| formula | symmetry | system | method | remark | result |
|---|---|---|---|---|---|
| FeCo3 | Pm-3m | - | r²SCAN | - | density of states at the Fermi level 0.528 states/eV per atom; mean Fermi velocity 5.060 10⁵ m/s; spin polarisation near the Fermi level -54.62 %; largest spin moment on one atom 2.921 μB |
| Si4Ge3C | P-43m, cubic | - | r²SCAN | - | density of states at the Fermi level 0.028 states/eV per atom |
| TiTa | P3m1, trigonal | - | r²SCAN | - | density of states at the Fermi level 1.379 states/eV per atom |
| In2AlTe2S2 | P3m1, trigonal | at 1.5 GPa | optB88-vdW | - | density of states at the Fermi level 0.431 states/eV per atom |
| molybdenum monophosphide (MoP) | P6_3/mmc, hexagonal | +1% biaxial strain in the (0001) plane | PBEsol | - | density of states at the Fermi level 0.428 states/eV per atom; mean Fermi velocity 5.980 10⁵ m/s; energy relative to the unstrained cell 3.299 meV/atom; mean in-plane stress, positive in tension 3.623 GPa |
| tetragonal molybdenum(IV) oxide | - | - | LDA | - | density of states at the Fermi level 0.935 states/eV per atom; spin polarisation near the Fermi level 33.56 %; largest spin moment on one atom 0.843 μB |
| IrNiSi2 | Pmn2_1, orthorhombic | - | LAK | - | density of states at the Fermi level 0.149 states/eV per atom |
| RuO2 | P42/mnm | - | PBEsol | - | density of states at the Fermi level 0.571 states/eV per atom |
| RuNiGa2 | P4/mmm, tetragonal | +3% shear strain between [100] and [001] | r²SCAN | - | density of states at the Fermi level 0.305 states/eV per atom; mean Fermi velocity 5.954 10⁵ m/s |
| B1 gallium monoarsenide | - | - | PBE | - | density of states at the Fermi level 0.574 states/eV per atom; mean Fermi velocity 9.186 10⁵ m/s |
| TiCoCu2 | P4mm | - | r²SCAN | - | density of states at the Fermi level 0.448 states/eV per atom; mean Fermi velocity 3.474 10⁵ m/s |
| NiCu | I4_1/amd, tetragonal | +0.75% biaxial strain in the (001) plane | WC | - | density of states at the Fermi level 1.024 states/eV per atom; mean Fermi velocity 1.957 10⁵ m/s |
| GePbC | P3m1, trigonal | - | PBEsol | - | density of states at the Fermi level 0.374 states/eV per atom |
| Ta2NbC3 | P-3m1 | - | PBE | - | density of states at the Fermi level 0.288 states/eV per atom |
| CoTe2 | P-3m1 | - | LDA (VWN) | - | density of states at the Fermi level 0.517 states/eV per atom; mean Fermi velocity 5.663 10⁵ m/s |
| NbAl2 | Fddd, orthorhombic | - | LDA | - | density of states at the Fermi level 1.110 states/eV per atom |
| molybdenum (Mo) | - | - | r2SCAN+SOC | - | density of states at the Fermi level 0.563 states/eV per atom; mean Fermi velocity 8.169 10⁵ m/s |
| gallium(III) antimonide (GaSb) | I4mm, tetragonal | at 1.5 GPa | r2SCAN+SOC | - | density of states at the Fermi level 0.484 states/eV per atom; mean Fermi velocity 8.598 10⁵ m/s |
| Ge | Fm-3m | - | PBE+rVV10L | - | density of states at the Fermi level 0.471 states/eV per atom; mean Fermi velocity 15.52 10⁵ m/s; elastic constant C11 61.77 GPa; elastic constant C12 66.55 GPa; elastic constant C44 17.25 GPa |
| SnSeTe | P3m1, trigonal | at 2 GPa | PBE+D3(BJ) | - | density of states at the Fermi level 0.494 states/eV per atom; mean Fermi velocity 7.693 10⁵ m/s |
| TaC | Fm-3m | on the lattice of ZrC | PBE | - | density of states at the Fermi level 0.385 states/eV per atom; mean Fermi velocity 8.526 10⁵ m/s |
| ReWS2Se2 | P-6m2 | -2% uniaxial strain along [1-100] | LDA | - | density of states at the Fermi level 0.286 states/eV per atom |
| AuAg2In | P3m1, trigonal | -2.4% biaxial strain in the (11-20) plane | PBE | doubtful | density of states at the Fermi level 0.283 states/eV per atom; mean Fermi velocity 9.489 10⁵ m/s; energy relative to the unstrained cell 2.612 meV/atom |
| beta-manganese(IV) oxide | P4_2/mnm, tetragonal | +2.4% biaxial strain in the (001) plane, other dimensions held | PBEsol | - | density of states at the Fermi level 0.239 states/eV per atom; mean in-plane stress, positive in tension 11.84 GPa |